DFT results

IrCo₂NiGa₄ (R3̄m) / r²SCAN / transverse sound velocity vt of the polycrystalline aggregate 2.684 km/s / Debye temperature from elastic constants 385.4 K
Li₂TeF₆ (P3̄1c) / SevenNet-0 (machine-learned potential) / transverse sound velocity vt of the polycrystalline aggregate 1.827 km/s / Debye temperature from elastic constants 261.7 K
MgFePd₆ (Cmmm) / PET-OMat-S (machine-learned potential) / transverse sound velocity vt of the polycrystalline aggregate 2.241 km/s / Debye temperature from elastic constants 302.7 K
CaLaGaGe (Amm2), on the lattice of CaLaGaSi / HSE06 / transverse sound velocity vt of the polycrystalline aggregate 2.756 km/s / Debye temperature from elastic constants 306.4 K